When tetragonal K1 Na2 O4 V1 [I-42m] (at a pressure of 5 GPa) is calculated with HSE06, the minimum optical phonon frequency ω_min at the Γ point (imaginary modes negative) is 148.9 cm⁻¹.
When trigonal Cs1 Ir1 S2 [P-3m1] is calculated with PBEsol, the bulk modulus K is 78 GPa.
We ran rMGGAC on KBaOH [P4/nmm] and found that its computed minimum vertical band gap is 1.504 eV.
When tetragonal La1 N2 Rh2 Sr1 [P-4m2] is calculated with PET-OMat-S (machine-learned potential), the modulus of rigidity (Hill average) is 43.65 GPa, the VRH-averaged elastic modulus E is 114.9 GPa, the C11 is 275.5 GPa, the C12 is 72.05 GPa, the C13 is 51.45 GPa and the C33 is 118.3 GPa.
We ran HISS on orthorhombic Hg1 N1 Zr2 [Cmcm] and found that its D(E) averaged from about 0.2 eV below to about 0.2 eV above EF is 0.344 states/eV per atom.
When orthorhombic Al3 As1 Ga2 P4 [Imm2] (at a pressure of 2 GPa) is calculated with TASK, the computed minimum vertical band gap is 2.373 eV.
We ran HSE06 on MgVO2 [C2/m] (+2% uniaxial strain along [100], other dimensions held) and found that its highest zone-center phonon frequency of the computed cell is 561.7 cm⁻¹, its max. atomic spin moment ms is 2.369 μB, its ΔE vs. the undeformed cell is 3.527 meV/atom and its uniaxial tensile stress (negative in compression) is 5.792 GPa.
We ran rSCAN on tetragonal Al1 Na1 Te2 [P-4m2] and found that its computed energy band gap is 1.46 eV.
When orthorhombic Ge1 O2 [Ima2] (-1% axial strain in the [100] direction) is calculated with r2SCAN, the lattice constant b is 8.428 Å, the length of lattice vector c is 5.096 Å, the density ρ is 3.001 g cm⁻³ and the average transverse strain is 0.739 %. In the lab, unstrained Ge1 O2 (argutite, P42/mnm) shows a density of 6.28 g/cm³ (from X-ray cell).
We ran r2SCAN on Ca3NiAl3Si2 [P-62m] and found that its resistivity ρ at 300 K is 37.6 μΩ·cm.
When CaPdN [P4/mmm] is calculated with rev-vdW-DF2, the mean atomic volume is 16.2 Å³ per atom.
When tetragonal Au1 In1 Ni2 [P4/mmm] is calculated with LDA (remark: doubtful), the average electron speed at the Fermi level is 4.193 10⁵ m/s.
We ran PBEsol on W4Rh [I4/m] and found that its bulk resistivity × MFP, basal plane is 8.635 10⁻¹⁶ Ω m², its ρ0λ along c is 7.591 10⁻¹⁶ Ω m², its Poisson's ratio (Voigt–Reuss–Hill average) is 0.351, its aggregate compressional wave velocity VP is 4.958 km/s, its polycrystalline transverse sound velocity is 2.377 km/s and its θD^el is 319.9 K.
We ran r2SCAN+D3(BJ) on orthorhombic Ag1 H2 I4 Rb1 [I222] and found that its minimum optical phonon frequency ω_min at the Γ point (imaginary modes negative) is 18.67 cm⁻¹, its average high-frequency dielectric constant is 3.873 and its directionally averaged long-wavelength refractive index is 1.968.
We ran MS1 on AuRhTe2 [R-3m] and found that its enthalpy of formation is -0.33 eV/atom.
We ran AM05 on rhombohedral Ba1 O8 S2 Sr1 [R-3] and found that its computed minimum vertical band gap is 6.027 eV.
We ran SevenNet-l3i5 (machine-learned potential) on WSi3O8 [Immm] (remark: without LO-TO splitting) and found that its highest phonon wavenumber at q = 0 (without LO–TO splitting) is 942 cm⁻¹.
We ran PBEsol on trigonal N4 Ta1 V1 Zr2 [P3m1] (remark: without LO-TO splitting) and found that its highest phonon wavenumber at q = 0 (without LO–TO splitting) is 664 cm⁻¹.
When Co2Ni4AlGe5 [I4/mmm] is calculated with optB88-vdW, the magnetic moment is 0.08 μB/atom.
When chalcopyrite ZnSiP₂ [I-42d] (-3% strain along [110], no Poisson relaxation) is calculated with r2SCAN, the computed minimum vertical band gap is 1.441 eV. Measurements on unstrained ZnSiP2 (I-42d) find a smallest direct gap of 2.96 eV (298 K).
When hexagonal Ge1 In2 Pd3 [P6/mmm] is calculated with RPA@r2SCAN, the enthalpy of formation is -0.33 eV/atom.
When hexagonal As1 Na2 P1 Rb4 [P-6m2] is calculated with PBEsol, the minimum optical phonon frequency ω_min at the Γ point (imaginary modes negative) is 48.31 cm⁻¹.
When rhombohedral B5 P3 Sb2 [R3m] ((0001)-plane biaxial strain: +2%) is calculated with SevenNet-0+D3(BJ) (machine-learned potential), the ΔE vs. the undeformed cell is 9.028 meV/atom and the ⟨σ∥⟩ (tension positive) is 5.117 GPa.
When In2O3 [C2/m] (-3% uniaxial strain along [100]) is calculated with PBE0, the computed minimum vertical band gap is 2.966 eV, the ΔE vs. the undeformed cell is 3.300 meV/atom and the uniaxial tensile stress (negative in compression) is -2.800 GPa. Experimentally, unstrained In2O3 (cubic, Ia-3) has a band gap of 2.8 eV (direct).